HSE06 run on PtSc6Te2 (P31m, No. 157), neutral Sc_i defect, 27-atom cell, μ_i = μ_i(pure element) (remark: doubtful: it includes the strain energy of another functional's geometry) finished: formation energy = 3.45 eV
LDA run on BaAg2Al2 (I4/mmm), (100) surface, 6.7 Å film (remark: doubtful: it includes the strain energy of another functional's geometry) finished: surface energy = 0.98 J/m2
r2SCAN run on Ga3V4Ta4Ge (P2/m, No. 10) finished: mean distance from Ga to its 6 nearest neighbours = 2.531 Å, mean distance from Ge to its 6 nearest neighbours = 2.518 Å
optB88-vdW run on ordered Hf0.75Zr0.25Se1.75Te0.25 (P3m1, No. 156), Cl_Se defect (site 5 of 7), sublattice concentration 1/21 finished: density of states within about 0.4 eV of the Fermi level = 0.272 states/eV per atom